DFT results

Calculations on Ba<sub>2</sub>Mg in #139 with PET-MAD-S 1.6 (machine-learned potential) yield a volume per atom of 49.7 Å3/atom.